Crystal; Symmetry; Case; Theory; Remark; Result
AlB2-type LuB2(11-20) surface; -; 6.4 Å thin film; rev-vdW-DF2; -; calculated Eg 0.00 eV
AlFeLa2O6; R-3; neutral v(Fe), supercell of 40 atoms; DFT-PBEsol; -; "net spin magnetization integrated over the cell 6 Bohr magnetons; maximum spin magnetic moment on a single atom 1.588 Bohr magnetons"
SnCuO2; P4mm; -; DFT-PBEsol; doubtful; "electronic density of states near the Fermi level (within about 0.2 eV) 0.463 states/eV per atom; Fermi-surface average of vF 3.119 10⁵ m/s"
PbMgO2; P4mm; -; r²SCAN+rVV10; -; conduction-band effective mass 0.42 m₀